| compound | symmetry | case | functional | remark | result |
|---|---|---|---|---|---|
| ordered InAs0.25P0.75 | P-43m | Ni interstitial (Ni_i), ordered phase of the alloy | r2SCAN+rVV10 with HSE06 band edges | a lower state may be missing | zero phonon line (electron capture at charge +1) 0.59 eV; relaxation energy (electron capture at charge +1) 0.13 eV; mean phonon energy (electron capture at charge +1) 23 meV; lower bound on the Huang Rhys factor (electron capture at charge +1) 5.9; classical barrier to nonradiative capture (electron capture at charge +1) 0.39 eV; emission width at 300 K (electron capture at charge +1) 0.20 eV |
| magnesium aluminate spinel | Fd3̄m, No. 227 | Bi replacing Al | r2SCAN with HSE06 band edges | - | zero phonon line (electron capture at charge +1) 4.48 eV; relaxation energy (electron capture at charge +1) 1.09 eV; mean phonon energy (electron capture at charge +1) 81 meV; lower bound on the Huang Rhys factor (electron capture at charge +1) 13.4; classical barrier to nonradiative capture (electron capture at charge +1) 2.63 eV; emission width at 300 K (electron capture at charge +1) 0.73 eV |
| YAG (Y3Al5O12) | Ia-3d | Cu replacing Y (CuY) | HSE06 hybrid DFT | this method missed its lab check on levels | zero phonon line (hole capture at charge -2) 4.01 eV; relaxation energy (hole capture at charge -2) 1.30 eV; mean phonon energy (hole capture at charge -2) 56 meV; lower bound on the Huang Rhys factor (hole capture at charge -2) 23.2; classical barrier to nonradiative capture (hole capture at charge -2) 1.41 eV; emission peak if radiative (hole capture at charge -2) 2.71 eV |
| As2Se3 | C2/m | Ni interstitial (Ni_i) | HSE06 hybrid DFT | a lower state may be missing; this method missed its lab check on levels | zero phonon line (hole capture at charge +1) 0.55 eV |
| Si2CN4 | Aea2 | Ni replacing Si (NiSi) | DD-RSH-CAM | this method missed its lab check on levels | zero phonon line (electron capture at charge -1) 4.39 eV; relaxation energy (electron capture at charge -1) 1.01 eV; mean phonon energy (electron capture at charge -1) 112 meV; classical barrier to nonradiative capture (electron capture at charge -1) 2.83 eV; emission peak if radiative (electron capture at charge -1) 3.38 eV; emission width at 300 K (electron capture at charge -1) 0.80 eV |
| AlAs | - | Mn interstitial (Mn_i) | r2SCAN with HSE06 band edges | a lower state may be missing | zero phonon line (hole capture at charge +1) 1.33 eV; relaxation energy (hole capture at charge +1) 0.41 eV; mean phonon energy (hole capture at charge +1) 32 meV; lower bound on the Huang Rhys factor (hole capture at charge +1) 13.0; classical barrier to nonradiative capture (hole capture at charge +1) 0.52 eV; emission width at 300 K (hole capture at charge +1) 0.36 eV |
| ferroelectric LiTaO3 | R3c | Ce replacing Li (CeLi) | r2SCAN with HSE06 band edges | not checked against measurements | zero phonon line (hole capture at charge +2) 3.12 eV; relaxation energy (hole capture at charge +2) 0.85 eV; mean phonon energy (hole capture at charge +2) 68 meV; lower bound on the Huang Rhys factor (hole capture at charge +2) 12.5; classical barrier to nonradiative capture (hole capture at charge +2) 1.52 eV; emission width at 300 K (hole capture at charge +2) 0.61 eV |
| α-TeO2 | P4_12_12 | Mn replacing Te (MnTe) | HSE06 hybrid DFT | this method missed its lab check on levels | zero phonon line (electron capture at charge -1) 2.22 eV; relaxation energy (electron capture at charge -1) 1.59 eV; mean phonon energy (electron capture at charge -1) 68 meV; lower bound on the Huang Rhys factor (electron capture at charge -1) 23.4; classical barrier to nonradiative capture (electron capture at charge -1) 0.06 eV |
| GeAsSe | Pnna | B replacing Se (BSe) | HSE06 hybrid DFT | a charge may not be stable | zero phonon line (hole capture at charge 0) 1.19 eV; relaxation energy (hole capture at charge 0) 1.02 eV; classical barrier to nonradiative capture (hole capture at charge 0) 0.01 eV |
| ordered Mg0.5Zn0.5O | Pmc2_1 | Li replacing Mg (LiMg), ordered phase of the alloy | DD-RSH-CAM | this method missed its lab check on levels | zero phonon line (electron capture at charge 0) 3.31 eV; relaxation energy (electron capture at charge 0) 1.37 eV; mean phonon energy (electron capture at charge 0) 50 meV; lower bound on the Huang Rhys factor (electron capture at charge 0) 27.3; classical barrier to nonradiative capture (electron capture at charge 0) 0.69 eV; emission peak if radiative (electron capture at charge 0) 1.94 eV |
| bixbyite scandium oxide | - | sodium incorporated on the scandium sublattice, on the 8a site with 6 O neighbours at a mean 2.12 Å | DD-RSH-CAM | a charge may not be stable | zero phonon line (electron capture at charge -1) 5.16 eV; relaxation energy (electron capture at charge -1) 1.51 eV; mean phonon energy (electron capture at charge -1) 59 meV; lower bound on the Huang Rhys factor (electron capture at charge -1) 25.6; classical barrier to nonradiative capture (electron capture at charge -1) 2.21 eV; emission peak if radiative (electron capture at charge -1) 3.65 eV |
| GaP | - | Re replacing Ga (ReGa) | HSE06 hybrid DFT | - | zero phonon line (hole capture at charge -1) 1.74 eV; relaxation energy (hole capture at charge -1) 0.26 eV; mean phonon energy (hole capture at charge -1) 30 meV; lower bound on the Huang Rhys factor (hole capture at charge -1) 8.5; classical barrier to nonradiative capture (hole capture at charge -1) 2.12 eV; emission peak if radiative (hole capture at charge -1) 1.48 eV |
| ZrSiO4 | I41/amd | Mn on Si's site | HSE06 hybrid DFT | this method missed its lab check on levels | zero phonon line (electron capture at charge 0) 3.53 eV; relaxation energy (electron capture at charge 0) 1.55 eV; mean phonon energy (electron capture at charge 0) 92 meV; lower bound on the Huang Rhys factor (electron capture at charge 0) 16.9; classical barrier to nonradiative capture (electron capture at charge 0) 0.64 eV; emission peak if radiative (electron capture at charge 0) 1.99 eV |
| ordered Hf0.5Zr0.5O2 | Cmmm | Ce replacing Hf (CeHf) | DD-RSH-CAM | not checked against measurements | zero phonon line (hole capture at charge -1) 4.16 eV; relaxation energy (hole capture at charge -1) 1.30 eV; mean phonon energy (hole capture at charge -1) 80 meV; lower bound on the Huang Rhys factor (hole capture at charge -1) 16.3; classical barrier to nonradiative capture (hole capture at charge -1) 1.58 eV; emission peak if radiative (hole capture at charge -1) 2.86 eV |
| BN | F-43m | interstitial Pt | DD-RSH-CAM | a lower state may be missing; the guest may have taken a host atom's site; not converged with the cell's size; this method missed its lab check on levels | zero phonon line (electron capture at charge +1) 3.40 eV; relaxation energy (electron capture at charge +1) 0.60 eV; mean phonon energy (electron capture at charge +1) 139 meV; classical barrier to nonradiative capture (electron capture at charge +1) 3.30 eV; emission peak if radiative (electron capture at charge +1) 2.81 eV; emission width at 300 K (electron capture at charge +1) 0.68 eV |
| ordered AlSb0.75As0.25 | P-43m | B interstitial (B_i), ordered phase of the alloy | DD-RSH-CAM | a lower state may be missing; a charge may not be stable; this method missed its lab check on levels | zero phonon line (hole capture at charge 0) 1.01 eV; relaxation energy (hole capture at charge 0) 0.44 eV; mean phonon energy (hole capture at charge 0) 19 meV; lower bound on the Huang Rhys factor (hole capture at charge 0) 23.2; classical barrier to nonradiative capture (hole capture at charge 0) 0.18 eV; emission peak if radiative (hole capture at charge 0) 0.57 eV |
| luzonite Ga3AlAs4 | P-43m | Sb on Al's site, an ordered alloy | DD-RSH-CAM | - | zero phonon line (hole capture at charge +1) 0.97 eV; relaxation energy (hole capture at charge +1) 0.20 eV; mean phonon energy (hole capture at charge +1) 25 meV; lower bound on the Huang Rhys factor (hole capture at charge +1) 8.0; classical barrier to nonradiative capture (hole capture at charge +1) 0.75 eV; emission peak if radiative (hole capture at charge +1) 0.77 eV |
| Dy2O3 | Ia-3 | interstitial Cr | HSE06 hybrid DFT | a lower state may be missing; this method missed its lab check on levels | zero phonon line (hole capture at charge +2) 2.86 eV; relaxation energy (hole capture at charge +2) 1.75 eV; mean phonon energy (hole capture at charge +2) 49 meV; lower bound on the Huang Rhys factor (hole capture at charge +2) 35.4; classical barrier to nonradiative capture (hole capture at charge +2) 0.18 eV; emission peak if radiative (hole capture at charge +2) 1.11 eV |
| zinc-blende BP | F-43m | Gd replacing B (GdB) | DD-RSH-CAM | not converged with the cell's size | zero phonon line (electron capture at charge +1) 1.56 eV; relaxation energy (electron capture at charge +1) 0.13 eV; mean phonon energy (electron capture at charge +1) 51 meV; lower bound on the Huang Rhys factor (electron capture at charge +1) 2.6; classical barrier to nonradiative capture (electron capture at charge +1) 3.91 eV; emission peak if radiative (electron capture at charge +1) 1.43 eV |
| wurtzite CdS | P63mc | Rh on Cd's site | DD-RSH-CAM | - | zero phonon line (electron capture at charge +1) 2.42 eV; relaxation energy (electron capture at charge +1) 0.54 eV; mean phonon energy (electron capture at charge +1) 35 meV; lower bound on the Huang Rhys factor (electron capture at charge +1) 15.7; classical barrier to nonradiative capture (electron capture at charge +1) 1.62 eV; emission peak if radiative (electron capture at charge +1) 1.88 eV |
| ordered Ga0.875Al0.125As | F-43m | Ru interstitial (Ru_i), ordered phase of the alloy | r2SCAN with HSE06 band edges | a lower state may be missing | zero phonon line (electron capture at charge +1) 0.87 eV; relaxation energy (electron capture at charge +1) 0.13 eV; mean phonon energy (electron capture at charge +1) 24 meV; lower bound on the Huang Rhys factor (electron capture at charge +1) 5.3; classical barrier to nonradiative capture (electron capture at charge +1) 1.05 eV; emission width at 300 K (electron capture at charge +1) 0.20 eV |
| ordered Mg0.5Zn0.5Se | P-4m2 | Cr replacing Mg (CrMg), ordered phase of the alloy | HSE06 hybrid DFT | this method missed its lab check on levels | zero phonon line (electron capture at charge +1) 2.19 eV; relaxation energy (electron capture at charge +1) 0.44 eV; mean phonon energy (electron capture at charge +1) 25 meV; lower bound on the Huang Rhys factor (electron capture at charge +1) 17.4; classical barrier to nonradiative capture (electron capture at charge +1) 1.73 eV; emission peak if radiative (electron capture at charge +1) 1.75 eV |
| InAl3As4 | P-43m | interstitial Cu, an ordered alloy | r2SCAN with HSE06 band edges | a lower state may be missing; a charge may not be stable | zero phonon line (hole capture at charge 0) 1.96 eV; relaxation energy (hole capture at charge 0) 0.46 eV; emission width at 300 K (hole capture at charge 0) 0.37 eV |